DFT results

DFT-r2SCAN run on Zn4Al (C2/m) finished: incompressibility = 87 GPa
PET-OMat-S (machine-learned potential) run on Y2Co3Ge (P6_3/mmc) finished: incompressibility = 115 GPa
DFT-HSE06 run on Y3Ga2Sn2 (C2/m) finished: incompressibility = 71 GPa
DFT-PBEsol run on BaMgSi (Pnma) finished: incompressibility = 38 GPa
DFT-PBEsol run on Co5Pd (P4/mmm) finished: incompressibility = 231 GPa
DFT-r2SCAN run on SrAl2O4 (C2) finished: incompressibility = 86 GPa
MACE-MPA-0 (machine-learned potential) run on Li2BaO2 (P-3m1) finished: incompressibility = 63 GPa
DFT-PBEsol run on Mg2YCu9 (R-3m) finished: incompressibility = 115 GPa